Simulation summary

Crystal; Space group; Method; Average volume per atom [Å^3/atom]
TiW3; No. 225; r2SCAN meta-GGA; 15.8